First-principles data

Compound, Space group, Functional, Modulus of the nitrogen nuclear quadrupole coupling e²Qq/h [MHz], Frequency of the uppermost N NQR line [MHz]
Sr4As2N, I4/mmm, r²SCAN+rVV10, 0.096, 0.072